Task: estimate the WC result for HfYB4 (P6/mmm, #191) ((2+2) SL).
Answer: E_form -0.85 eV per atom

Q: What does r2SCAN give for Sr4PbTe5 (I4/mmm)?
A: The E_form is -1.73 eV per atom.

Q: What does r2SCAN give for ordered Mg0.2Cd0.8Te (R3m, #160)?
A: The E_form is -0.67 eV per atom.

Q: What does HSE06 give for PdNb3 (Pm-3n, #223) (remark: doubtful: it includes the strain energy of another functional's geometry)?
A: The E_form is -0.20 eV per atom.

Q: What does OFR2 give for Ga3AsSb2 (P-4m2, #115)?
A: The E_form is -0.23 eV per atom.

Task: estimate the LDA result for Cu2Ru (Cmcm, #63) (remark: doubtful: it includes the strain energy of another functional's geometry).
Answer: E_form 0.33 eV per atom

Task: estimate the LDA result for Zn2GaPN4 (I-4).
Answer: E_form -0.78 eV per atom

Task: estimate the r2SCAN+D4 result for Al3PO7 (R3m, #160).
Answer: E_form -3.09 eV per atom

Task: estimate the r2SCAN result for RbNiAsF6 (P3).
Answer: E_form -2.34 eV per atom

Task: estimate the SCAN+rVV10 result for ordered Al0.5In0.5GaO3 (Cm, #8).
Answer: E_form -2.27 eV per atom

Task: estimate the PBEsol result for SrNa2SiO4 (I-42m, #121).
Answer: E_form -2.50 eV per atom

Q: What does LDA give for Zn2SnSiAs3P (P1) (remark: doubtful: it includes the strain energy of another functional's geometry)?
A: The E_form is -0.17 eV per atom.

Task: estimate the r2SCAN result for Au2BaSiTe3Se (P1, #1).
Answer: E_form -0.67 eV per atom

Task: estimate the RPA@r2SCAN result for IrKS2 (R-3m, #166).
Answer: E_form -0.91 eV per atom

Q: What does mBEEF give for Hf3MgN4 (Pm-3m, #221)?
A: The E_form is -1.78 eV per atom.

Q: What does AM05 give for Ru3WTa4 (P4/mmm, #123)?
A: The E_form is -0.26 eV per atom.

Task: estimate the PBEsol result for Lu2SiO5 (I4_1/amd, #141).
Answer: E_form -3.27 eV per atom

Task: estimate the r2SCAN result for MnCa2O3 (Immm, #71).
Answer: E_form -2.75 eV per atom

Task: estimate the PBEsol result for Sn2CGe (R3m, #160).
Answer: E_form 0.64 eV per atom

Q: What does PBEsol give for Hg2Be3Se3Te2 (Cm, #8)?
A: The E_form is -0.37 eV per atom.

Q: What does r2SCAN give for BiLaLi2Te4 (P2/m, #10)?
A: The E_form is -1.09 eV per atom.

Q: What does HSE06 give for NiTiC (P-62m, #189) (remark: doubtful: it includes the strain energy of another functional's geometry)?
A: The E_form is -0.44 eV per atom.

Task: estimate the PBEsol result for VMnAl2 (F-43m).
Answer: E_form -0.26 eV per atom

Task: estimate the r2SCAN result for CuYOS (R-3m, #166).
Answer: E_form -2.28 eV per atom

Q: What does SCAN+rVV10 give for SnPtS2Se2 (P-6m2)?
A: The E_form is -0.11 eV per atom.

Q: What does optPBE-vdW give for ZnAg2SiSe2S2 (C2, #5)?
A: The E_form is -0.48 eV per atom.

Task: estimate the PET-MAD-S 1.6 (machine-learned potential) result for Ti2TaWN2 (P4mm).
Answer: E_form -0.62 eV per atom

Q: What does PBEsol give for MgGa2Se3Te (P1)?
A: The E_form is -0.67 eV per atom.

Task: estimate the HSE06 result for G-phase Al12Mn.
Answer: E_form 0.04 eV per atom

Q: What does r2SCAN give for Cu4Rh (I4/mmm, #139)?
A: The E_form is 0.05 eV per atom.

Q: What does WC give for Ba4ZnAu (P4/mmm)?
A: The E_form is -0.02 eV per atom.

Q: What does HSE06 give for ordered Sn0.375Si0.375Ge0.25 (Cm, #8)?
A: The E_form is 0.14 eV per atom.